First-principles data

Formula	Space group	System	Method	Remark	net magnetic moment μ [μ_B/atom]
MnVRh2	P4/mmm	-	PBEsol	not the ground state	0.77
Ba2UCu2S5	C2/m	-	PBEsol	-	0.20
Cr3GaTiSe8	R3m	magnetic configuration: parallel	r2SCAN	-	0.69
CrNi2Al3	P4/mmm	under biaxial strain of +2% in the (001) plane, other dimensions fixed	BEEF-vdW	not the ground state	0.00
TaCrFe4	P-3m1	in the TaMoFe4 lattice	r2SCAN	-	1.83
MnAu2In	Pmmm	-	PBEsol	-	0.00
VCu3	P63/mmc	-	rev-vdW-DF2	not the ground state	0.45
CaMnCl4	P2/m	-	r2SCAN	-	0.83
AcFeO6Br	P312	on the lattice of AcFeO6I	HSE12	doubtful	0.22
RuBi6O12	R-3	-	PBEsol	-	0.09
Y6RuO12	R-3	-	optPBE-vdW	-	0.11
Zn3MnO4	Pmmm	-	TASK	-	0.00